Computed values

In the lab, unstrained CdSe (zincblende, F-43m) shows a hole mobility of 10 cm²/(V s) (intrinsic). In the lab, unstrained CdSe (β, F-43m) shows an electron mobility of 500 cm²/(V s) (single crystal, 300 K, largest measured, nearly pure). According to PBEsol on HSE06 bands with spin–orbit coupling, cubic CdSe [F-43m] (-3% biaxial strain parallel to (111)) has a mean mobility of electrons over crystal directions at 300 K of 814.6 cm²/Vs, a mean mobility of electrons parallel to the strained plane at T = 300 K of 792.9 cm²/Vs, a μe at 300 K (⊥ strained plane) of 858.1 cm²/Vs, a Tr(μh)/3 at T = 300 K of 85.19 cm²/Vs, a mean in-plane hole mobility at 300 K (plane of strain) of 108.9 cm²/Vs and a hole mobility μh normal to the plane of strain at 300 K of 37.86 cm²/Vs. At the PBEsol on HSE06 bands with spin–orbit coupling level, Cd2STe [P-4m2] (uniaxial strain ε = +2.4% along [100]) shows a mean mobility of electrons over crystal directions at 300 K of 641.8 cm²/Vs, a μn (∥ stress, 300 K) of 636.3 cm²/Vs, an average electron mobility perpendicular to the stress at 300 K of 644.5 cm²/Vs, a Tr(μh)/3 at T = 300 K of 83.15 cm²/Vs, a hole mobility parallel to the applied stress at 300 K of 63.31 cm²/Vs and an average hole mobility perpendicular to the stress at 300 K of 93.06 cm²/Vs. At the PBEsol on HSE06 bands with spin–orbit coupling level, Ga2InScN4 [P2/m] (uniaxial strain ε = +1% along [001]) shows a mean mobility of electrons over crystal directions at 300 K of 565.0 cm²/Vs, a μn (∥ stress, 300 K) of 645.2 cm²/Vs and an average electron mobility perpendicular to the stress at 300 K of 524.9 cm²/Vs. According to PBEsol on HSE06 bands with spin–orbit coupling, MgS2 [Pnnm] has a mean mobility of electrons over crystal directions at 300 K of 38.21 cm²/Vs and a Tr(μh)/3 at T = 300 K of 20.99 cm²/Vs. According to PBEsol on HSE06 bands with spin–orbit coupling, ZnBeSeTe [R3m] (uniaxial strain ε = +4.5% along [1-100]) (remark: doubtful) has a mean mobility of electrons over crystal directions at 300 K of 626.5 cm²/Vs, a μn (∥ stress, 300 K) of 645.2 cm²/Vs, an average electron mobility perpendicular to the stress at 300 K of 617.2 cm²/Vs, a Tr(μh)/3 at T = 300 K of 168.8 cm²/Vs, a hole mobility parallel to the applied stress at 300 K of 124.6 cm²/Vs and an average hole mobility perpendicular to the stress at 300 K of 190.8 cm²/Vs. As measured, ZnO (zincite, P63mc) has an electron mobility of 200 cm²/(V s) (lattice mobility). According to PBEsol on HSE06 bands with spin–orbit coupling, rock-salt ZnO [Fm-3m] has a mean mobility of electrons over crystal directions at 300 K of 403.6 cm²/Vs. According to PBEsol on HSE06 bands with spin–orbit coupling, Ga2SSe2 [Imm2] has a mean mobility of electrons over crystal directions at 300 K of 358.9 cm²/Vs and a Tr(μh)/3 at T = 300 K of 12.99 cm²/Vs. At the PBEsol on HSE06 bands with spin–orbit coupling level, Al2BP3 [I-4m2] (+2.25% shear, axes [110] and [001]) shows a mean mobility of electrons over crystal directions at 300 K of 483.8 cm²/Vs and a Tr(μh)/3 at T = 300 K of 300.3 cm²/Vs. At the PBEsol on HSE06 bands with spin–orbit coupling level, InGaN2 [R-3m] shows a mean mobility of electrons over crystal directions at 300 K of 579.4 cm²/Vs, a 300 K electron mobility parallel to the basal plane of 569.9 cm²/Vs, a μe along c at 300 K of 598.5 cm²/Vs, a mean mobility of electrons parallel to the strained plane at T = 300 K of 584.2 cm²/Vs, a μe at 300 K (⊥ strained plane) of 569.9 cm²/Vs and a Tr(μh)/3 at T = 300 K of 73.54 cm²/Vs. At the PBEsol on HSE06 bands with spin–orbit coupling level, 2H-WS2 shows a mean mobility of electrons over crystal directions at 300 K of 211.3 cm²/Vs, a 300 K electron mobility parallel to the basal plane of 212.5 cm²/Vs, a μe along c at 300 K of 208.7 cm²/Vs, a Tr(μh)/3 at T = 300 K of 867.6 cm²/Vs, a hole mobility perpendicular to the c axis at 300 K of 999.1 cm²/Vs and a 300 K hole mobility along the crystallographic c axis of 604.5 cm²/Vs. At the PBEsol on HSE06 bands with spin–orbit coupling level, IrNaS2 [P63/mmc] shows a mean mobility of electrons over crystal directions at 300 K of 126.5 cm²/Vs, a 300 K electron mobility parallel to the basal plane of 148.2 cm²/Vs, a μe along c at 300 K of 83.21 cm²/Vs, a Tr(μh)/3 at T = 300 K of 15.88 cm²/Vs, a hole mobility perpendicular to the c axis at 300 K of 17.93 cm²/Vs and a 300 K hole mobility along the crystallographic c axis of 11.77 cm²/Vs. In the lab, SiC (P63mc) shows an electron mobility of 1000 cm²/(V s) (4H, bulk mobility), an electron mobility of 1000 cm²/(V s) (4H, in the basal plane, 298 K, low doping), an electron mobility of 0.1 m²/(V s) (4H, along c), a hole mobility of 115 cm²/(V s) (4H, 298 K), a hole mobility of 120 cm²/(V s) (4H, in the basal plane, 298 K) and a hole mobility of 115 cm²/(V s) (4H, along c, 298 K, light doping, 1e14 cm-3). At the PBEsol on HSE06 bands with spin–orbit coupling level, 4H-SiC [P63mc] shows a mean mobility of electrons over crystal directions at 300 K of 1241 cm²/Vs, a 300 K electron mobility parallel to the basal plane of 1170 cm²/Vs, a μe along c at 300 K of 1383 cm²/Vs, a Tr(μh)/3 at T = 300 K of 126.8 cm²/Vs, a hole mobility perpendicular to the c axis at 300 K of 128.4 cm²/Vs and a 300 K hole mobility along the crystallographic c axis of 123.6 cm²/Vs.